First-principles data

Compound & Symmetry & Theory & Result \\
\hline
SrPt₂In₃ & Cmcm & r²SCAN & ε″ (interband, 0.5 eV) 37; ε″ (interband, 0.75 eV) 35; ε″ (interband, 1 eV) 30; ε″ (interband, 1.25 eV) 22; ε″ (interband, 1.5 eV) 19; ε″ (interband, 2 eV) 20 \\
Mg₈Pd & I4/mmm & r²SCAN & R(450 nm) 85 %; R(550 nm) 85 %; R(633 nm) 84 %; R(650 nm) 84 % \\
LaMg₉Zn₂ & I4₁/amd & r²SCAN & electric field gradient (EFG) Vzz at lanthanum nuclei -2.36 ×10²¹ V/m²; lanthanum electric field gradient (EFG) asymmetry parameter 0.00; absolute value of the nuclear quadrupole coupling constant of lanthanum 11.7 MHz; highest ν_NQR(La) 2.52 MHz; electric field gradient (EFG) Vzz at zinc nuclei -1.96 ×10²¹ V/m²; zinc electric field gradient (EFG) asymmetry parameter 0.99 \\
Bi2CdO2Se2 & P42/nmc & r²SCAN & average QTAIM charge of Bi 1.78 e; average QTAIM charge of Cd 0.79 e; average QTAIM charge of O -1.24 e; average QTAIM charge of Se -0.94 e \\
Ti₂VB₄ & Immm & r²SCAN & ε″ (interband, 0.5 eV) 40; ε″ (interband, 0.75 eV) 39; ε″ (interband, 1 eV) 36; ε″ (interband, 1.25 eV) 31; ε″ (interband, 1.5 eV) 25; ε″ (interband, 2 eV) 19 \\
La(BF4)3 & P63/m & r²SCAN & E_f -3.43 eV per atom \\
Rb3KCu2P2 & Pm & r2SCAN+rVV10 & electron m* (∥ b) 0.27 m_e; me* (6° from [100]) 0.62 m_e; effective mass of electrons at an angle of 6° to the normal of the ab plane 0.71 m_e \\
panichiite ((NH₄)₂SnCl₆) & - & HSE06 & computed electronic band gap 3.87 eV \\